First-principles data

Crystal; Symmetry; Case; Functional; Remark; Result
C36 MgNi2; -; -; DFT-r2SCAN; -; "width of the photon-energy interval showing hyperbolic behaviour 0.00 eV; CIELAB chroma C*ab 6; L* 83.4; CIE a* 0.00; b* value 6; lowest of the three principal plasma energies 2.29 eV"
Ti4NbC3N2; R-3m; -; DFT-r2SCAN; -; "density ρ 5.73 g/cm^3; signed distance to the hull of all other phases (positive above) 10 meV per atom; atomisation energy per atom 7.07 eV per atom; density of states at the Fermi energy 0.29 per eV per atom"
BaLaBi; I4/mmm; -; DFT-PBEsol; -; magnetic moment per atom 0.00 μ_B/atom
hexagonal BiPO4; P3_121; -; DFT-HSE06; -; computed smallest direct gap 5.87 eV
PdInSn2; Cmce; (111) surface; r²SCAN+rVV10; -; surface energy 0.84 J/m2
Nd4B4O11F2; C2/c; -; r²SCAN+rVV10; -; "density ρ 6.14 g/cm^3; signed distance to the hull of all other phases (positive above) -9 meV per atom"
CuAl3P2Te2; P-4m2; (001) surface; DFT-r2SCAN; may be polar; surface energy 1.08 J/m2
Zr3Te2S4; P3m1; -; Boltzmann equation in r²SCAN+rVV10; -; "fraction of the phonon thermal conductivity carried by interband tunneling at 300 K (r2SCAN BTE) 1.17 %; mean relative phonon linewidth at 300 K (dispersion-corrected r2SCAN) 2.1 %"